First-principles data

PBEsol run on HgMoO4 [C2/c] (remark: without LO-TO splitting) finished: highest-frequency Γ mode without LO–TO splitting = 911 cm^-1
BLYP run on SrCa2Au [P4mm] finished: E_form = -0.51 eV/atom
HSE06 run on HgZn4SSe4 [I-4m2] finished: volume per atom = 23.6 Å³/atom
MACE-MPA-0 (machine-learned potential) run on CsMg4Bi3 [P4/mmm] finished: volume per atom = 34.6 Å³/atom